First-principles data

Task: estimate the DFT-PBE result for Pd4GeSi [P-6, no. 174] (-1.5% biaxial strain in the (0001) plane).
Answer: near-Fermi-level density of states (DOS, window half-width ≈ 0.4 eV) 0.230 states/eV per atom, strain energy per atom 3.281 meV atom⁻¹ and mean in-plane stress σ∥ (positive = tensile) -2.162 GPa